Simulation summary

O-site N near the a-Al2O3/a-InGaZnO4 interface (d = 2.7 Å from interface 2 into a-InGaZnO4, first shell 1 Ga / 2 In / 1 Zn) was studied in HSE06 (remark: one site in one model; the glass itself may hold the carrier; the defect moves or rebonds away from this site; includes a wider rearrangement of the stack; not converged with the cell's size; an unsure charge correction; this method missed its lab check), where its trap energy ET − EV for the +4/-1 transition, with respect to the a-InGaZnO4 valence band equals 2.10 eV, its energy from the +4/-1 transition level up to the amorphous InGaZnO4 CBM equals 0.52 eV, its trap energy ET − EV for the +4/-1 transition, with respect to the a-Al2O3 valence band equals 2.00 eV and its energy from the +4/-1 transition level up to the amorphous Al2O3 CBM equals 3.44 eV.
Within TASK, C_O with added H near the a-SiO2/a-InGaZnO4 interface (at a depth of 2.2 Å in amorphous InGaZnO4 from interface 2) (remark: one site in one model; the glass itself may hold the carrier; the passivant doesn't stay bonded at the defect; includes a wider rearrangement of the stack; an unsure charge correction; the same calculation in HSE06 missed its lab check) is found to have a trap energy ET − EV for the +7/-1 transition, with respect to the a-InGaZnO4 valence band of 1.99 eV.